First-principles data

| formula | symmetry | theory | result |
|---|---|---|---|
| C24H20AsI | I-4 | r²SCAN+rVV10 | electron DOS effective mass 9.9 mₑ; CB effective density of states at 300 K 7.8e+20 per cm³; energy offset of the second conduction band from the first 0.05 eV; hole effective mass 29 mₑ; valence-band density-of-states effective mass 27 mₑ; effective valence band density of states (300 K) 3.6e+21 per cm³ |
| Rb2SeBr2Cl4 | I4/mmm | r²SCAN+rVV10 | occupation n_4p per Rb atom 6.0; band center ε_4p − E_VBM of occupied Rb states -9.14 eV; occupation n_4p per Se atom 3.1; occupation n_4p per Br atom 5.4; band center ε_4p − E_VBM of occupied Br states -1.32 eV; occupation n_3p per Cl atom 5.4 |